Computed values

When a bilayer of GaSe-type GaInS2 (S-In-Ga-S from the bottom) on HfSe2 with its upper layer shifted 5/6 of the cell's long diagonal from AbC CaaC stacking (sites lettered from the bottom, anions in capitals, strained to a common lattice, AbC AbbA is at 1/3) is calculated with r²SCAN+rVV10 (remark: not checked against measurements), the energy relative to AbC AbbA stacking is 47.72 meV per unit cell, the interlayer distance between facing atomic planes is 3.469 Å and the electrostatic potential offset between vacuum plateaus (top minus bottom) is 399.1 mV.

We ran r2SCAN on sulfur on the oxygen site neighboring an interstitial copper atom (S_{O}–Cu_{i}) in α-quartz SiO2 (most stable configuration of each charge state) (remark: not checked against measurements) and found that its defect relaxation volume in charge state +1 at EF = E_VBM is 29.8 Å³, its defect relaxation volume in charge state +1 at EF = E_CBM is 44.7 Å³, its ∂E^f/∂ε_biax, (001) plane, tensile ε > 0, q = +1, EF = VBM is -126 meV/%, its rate of change of the formation energy with uniaxial-stress tensile strain along [100], q = +1, Fermi energy at the valence band edge, lowest value over orientations is -59 meV/% and its formation energy change per unit tensile strain under [100] uniaxial stress, highest value over orientations, q = +1, EF at the valence band maximum is -41 meV/%.

When the gas-phase RhCl(CO) + PH3 → RhH(PH2)Cl(CO) oxidative addition transition state (triplet PES) is calculated with ωB97X-D3(BJ), the imaginary frequency ν‡ (absolute value) is 181 cm-1, the total Hirshfeld charge of the reactant 1 fragment is -0.10 e and the Nα − Nβ on the first reactant fragment is 1.29.

We ran DD-r²SCAN on cadmium on the gallium site neighboring zinc on the gallium site (CdGa–ZnGa) in hexagonal GaN (total magnetic moment 2 μB for q = 0 and 1 μB for q = -1) and found that its (0/-) thermodynamic transition level above the valence band edge is 0.59 eV and its (0/-) thermodynamic transition level below the conduction band edge is 3.10 eV.